First-principles data

When [As(C2H3O2)2(OH)]⁰(aq) (trigonal pyramidal, singlet, ligand bound by 2 carboxyl O; ligand, in any protonation state: acetate) is calculated with B3LYP-D4/C-PCM with no outer waters, the shortest bond length from As to the ligand's carboxyl O is 1.866 Å, the longest bond length from As to the ligand's carboxyl O is 1.898 Å and the bond length from As to hydroxide is 1.788 Å.